Calculated properties

Q: What does PBEsol+DMFT give for ZrFeCo$_{4}$ (#216) (-1.2% isotropic strain within the (001) plane)?
A: The max. long-lived d moment (PM state) is 2.546 Bohr magnetons and the largest instantaneous d-electron local moment is 2.754 Bohr magnetons.